According to DD-RSH-CAM, a potassium atom occupying a molybdenum lattice site in 2H-MoSe2 has a 0–0 transition energy for hole capture starting from charge state -2 of 0.75 eV, an E_rel (h⁺ capture at q = -2) of 0.04 eV, a luminescence band maximum for radiative capture of a hole by the defect with charge -2 of 0.71 eV and a 300 K emission peak width (FWHM) for capture of a VBM hole by the -2 charge state of 0.11 eV. According to HSE06, Mn on Sr's site in Aurivillius-phase SrBi2Ta2O9 in Cmc21 (remark: this method missed its lab check on levels) has a zero-phonon line (ZPL) for electron capture at q = +1 of 2.16 eV, a Franck–Condon shift for electron capture at charge +1 of 1.96 eV, a mean phonon energy ħω for electron capture at q = +1 of 63 meV and a classical barrier for electron capture by multiphonon emission at a center of charge +1 of 0.01 eV. According to HSE06, a platinum atom occupying a hafnium lattice site in ordered Hf0.5Zr0.5O2 in P21 (an ordered alloy) (remark: a charge may not be stable) has a 0–0 transition energy for hole capture starting from charge state -1 of 2.88 eV, an E_rel (h⁺ capture at q = -1) of 1.62 eV, a mean phonon energy of the q → q + 1 hole-capture transition with q = -1 of 48 meV, a lower bound on the Huang–Rhys factor S for hole capture in charge state -1 of 33.8, a ΔEb (classical, nonradiative hole capture, q = -1) of 0.25 eV and a luminescence band maximum for radiative capture of a hole by the defect with charge -1 of 1.26 eV. At the HSE06 level, Sc on Mg's site in MgAl2O4 spinel in Fd-3m (remark: this method missed its lab check on levels) shows a 0–0 transition energy for hole capture starting from charge state 0 of 6.81 eV, an E_rel (h⁺ capture at q = 0) of 1.26 eV, a mean phonon energy of the q → q + 1 hole-capture transition with q = 0 of 89 meV, a lower bound on the Huang–Rhys factor S for hole capture in charge state 0 of 14.1, a ΔEb (classical, nonradiative hole capture, q = 0) of 6.14 eV and a luminescence band maximum for radiative capture of a hole by the defect with charge 0 of 5.56 eV. At the DD-RSH-CAM level, an iridium atom occupying a zinc lattice site in ordered Mg0.5Zn0.5Se in P-4m2 (an ordered alloy) shows a zero-phonon line (ZPL) for electron capture at q = +1 of 2.65 eV, a Franck–Condon shift for electron capture at charge +1 of 0.54 eV, a mean phonon energy ħω for electron capture at q = +1 of 26 meV, a lower bound on the Huang–Rhys factor S for electron capture in charge state +1 of 20.7, a classical barrier for electron capture by multiphonon emission at a center of charge +1 of 2.06 eV and a PL band maximum ħω_max for radiative capture of a CBM electron in charge state +1 of 2.11 eV. At the HSE06 level, Ca on B's site in Al7BN8 in Cm (an ordered alloy) (remark: not checked against measurements) shows a zero-phonon line (ZPL) for electron capture at q = 0 of 4.54 eV, a Franck–Condon shift for electron capture at charge 0 of 0.81 eV, a mean phonon energy ħω for electron capture at q = 0 of 81 meV, a lower bound on the Huang–Rhys factor S for electron capture in charge state 0 of 10.0, a classical barrier for electron capture by multiphonon emission at a center of charge 0 of 4.29 eV and a PL band maximum ħω_max for radiative capture of a CBM electron in charge state 0 of 3.73 eV. At the r²SCAN with HSE06 band edges level, a bromine atom occupying a nitrogen lattice site in ordered Ga0.125Al0.875N in Cm (an ordered alloy, on the 4b site with 3 Al + 1 Ga neighbours at a mean 1.90 Å) shows a 0–0 transition energy for hole capture starting from charge state +1 of 4.24 eV, an E_rel (h⁺ capture at q = +1) of 1.26 eV, a mean phonon energy of the q → q + 1 hole-capture transition with q = +1 of 71 meV, a lower bound on the Huang–Rhys factor S for hole capture in charge state +1 of 17.6, a ΔEb (classical, nonradiative hole capture, q = +1) of 1.76 eV and a 300 K emission peak width (FWHM) for capture of a VBM hole by the +1 charge state of 0.75 eV. At the HSE06 level, Be on Ge's site in rutile GeO2 in P42/mnm (remark: a charge may not be stable) shows a zero-phonon line (ZPL) for electron capture at q = -1 of 2.80 eV, a Franck–Condon shift for electron capture at charge -1 of 1.45 eV, a mean phonon energy ħω for electron capture at q = -1 of 63 meV, a lower bound on the Huang–Rhys factor S for electron capture in charge state -1 of 22.8, a classical barrier for electron capture by multiphonon emission at a center of charge -1 of 0.32 eV and a PL band maximum ħω_max for radiative capture of a CBM electron in charge state -1 of 1.35 eV. According to r²SCAN with HSE06 band edges, a silver interstitial defect in alpha-AlF3 in R-3c (remark: a lower state may be missing; the guest may have taken a host atom's site) has a 0–0 transition energy for hole capture starting from charge state -1 of 8.89 eV, an E_rel (h⁺ capture at q = -1) of 3.00 eV and a 300 K emission peak width (FWHM) for capture of a VBM hole by the -1 charge state of 1.01 eV. According to r²SCAN with HSE06 band edges, a germanium atom occupying a zirconium lattice site in antiferroelectric PbZrO3 (remark: the carriers may be the host's own; a charge may not be stable) has a zero-phonon line (ZPL) for electron capture at q = +4 of 3.05 eV, a Franck–Condon shift for electron capture at charge +4 of 0.85 eV and an emission FWHM at 300 K for electron capture in charge state +4 of 0.53 eV. At the r²SCAN+rVV10 with HSE06 band edges level, a bismuth atom occupying a selenium lattice site in wurtzite CdSe (remark: this method missed its lab check on levels) shows a 0–0 transition energy for hole capture starting from charge state -1 of 1.08 eV, an E_rel (h⁺ capture at q = -1) of 0.27 eV, a mean phonon energy of the q → q + 1 hole-capture transition with q = -1 of 16 meV, a lower bound on the Huang–Rhys factor S for hole capture in charge state -1 of 17.5, a ΔEb (classical, nonradiative hole capture, q = -1) of 0.60 eV and a 300 K emission peak width (FWHM) for capture of a VBM hole by the -1 charge state of 0.28 eV. At the DD-RSH-CAM level, a vanadium atom occupying a cadmium lattice site in zinc-blende CdS (remark: this method missed its lab check on levels) shows a 0–0 transition energy for hole capture starting from charge state 0 of 1.91 eV, an E_rel (h⁺ capture at q = 0) of 0.68 eV, a mean phonon energy of the q → q + 1 hole-capture transition with q = 0 of 34 meV, a lower bound on the Huang–Rhys factor S for hole capture in charge state 0 of 19.6, a ΔEb (classical, nonradiative hole capture, q = 0) of 0.56 eV and a luminescence band maximum for radiative capture of a hole by the defect with charge 0 of 1.23 eV. At the r²SCAN with HSE06 band edges level, Pd on Pb's site in Pb2ZrTiO6 in R3m (on the 3a site with 9 O neighbours at a mean 2.77 Å) (remark: a lower state may be missing; a charge may not be stable) shows a 0–0 transition energy for hole capture starting from charge state -1 of 2.40 eV, an E_rel (h⁺ capture at q = -1) of 1.22 eV, a mean phonon energy of the q → q + 1 hole-capture transition with q = -1 of 49 meV, a ΔEb (classical, nonradiative hole capture, q = -1) of 0.28 eV and a 300 K emission peak width (FWHM) for capture of a VBM hole by the -1 charge state of 0.67 eV. According to r²SCAN with HSE06 band edges, a niobium atom occupying a silicon lattice site in Si2CN4 in Aea2 (remark: this method missed its lab check on levels) has a zero-phonon line (ZPL) for electron capture at q = +1 of 3.00 eV, a Franck–Condon shift for electron capture at charge +1 of 0.75 eV, a mean phonon energy ħω for electron capture at q = +1 of 112 meV, a classical barrier for electron capture by multiphonon emission at a center of charge +1 of 1.69 eV and an emission FWHM at 300 K for electron capture in charge state +1 of 0.69 eV. According to DD-RSH-CAM, a chromium atom occupying an aluminum lattice site in ordered AlSb0.125As0.875 in F-43m (an ordered alloy, on the 16e site with 3 As + 1 Sb neighbours at a mean 2.49 Å) (remark: may be too deep; this method missed its lab check on levels) has a zero-phonon line (ZPL) for electron capture at q = 0 of 0.97 eV, a Franck–Condon shift for electron capture at charge 0 of 0.15 eV, a mean phonon energy ħω for electron capture at q = 0 of 33 meV, a lower bound on the Huang–Rhys factor S for electron capture in charge state 0 of 4.4, a classical barrier for electron capture by multiphonon emission at a center of charge 0 of 1.16 eV and a PL band maximum ħω_max for radiative capture of a CBM electron in charge state 0 of 0.83 eV. According to DD-RSH-CAM, a barium atom occupying an aluminum lattice site in ordered In0.25Al0.75As in P-43m (an ordered alloy) (remark: this method missed its lab check on levels) has a zero-phonon line (ZPL) for electron capture at q = 0 of 1.35 eV, a Franck–Condon shift for electron capture at charge 0 of 0.24 eV, a mean phonon energy ħω for electron capture at q = 0 of 23 meV, a classical barrier for electron capture by multiphonon emission at a center of charge 0 of 1.31 eV, a PL band maximum ħω_max for radiative capture of a CBM electron in charge state 0 of 1.11 eV and an emission FWHM at 300 K for electron capture in charge state 0 of 0.27 eV.